SrRhBi in P21/m, (010) surface, 11.3 Å film
functional: PET-OMat-S (machine-learned potential)
surface energy: 0.75 J m⁻²